We ran transition-state theory on r²SCAN+rVV10 on HfCl4 adsorbed on a full inhibitor layer of trimethoxy(propyl)silane (bound by Si(nPr)(OMe)3 → SiC6H15O3* + ½ H2; 1.4 per nm²) on bare (0001) face of cobalt (at a gas pressure of 10 Pa, in a 1.47 nm² simulation cell) (remark: not checked against measurements; the inhibitors move aside, over an unknown barrier; with estimated vibrations) and found that its log10 of the equilibrium fractional coverage by the intact molecule, ignoring reactions (250 °C) is 0.0.